Computed values

Sr2ZnSeO6 [Fm-3m, no. 225]; MACE-MPA-0+D3(BJ) (machine-learned potential); VRH shear modulus G: 78.04 GPa; VRH Young's modulus: 196.9 GPa; elastic stiffness constant C11: 217.1 GPa; elastic stiffness constant C12: 97.75 GPa; elastic stiffness constant C44: 93.38 GPa; highest Gamma-point phonon wavenumber of the calculated cell: 674.9 cm⁻¹